MACE-MPA-0 (machine-learned potential) gives a (100) slab of Sc2AlN3 in C2/m (t_film = 4.6 Å) an E_surf of 2.50 J/m2.

GGA-PBE gives Pt_Fe in FeNi2 in I4/mmm (1 of 9 replaced) an a-axis length of 2.532 Å, a lattice parameter c of 10.65 Å, an average distance from the dopant site to its 12 nearest neighbors of 2.560 Å and a change in average atomic volume of 1.688 %.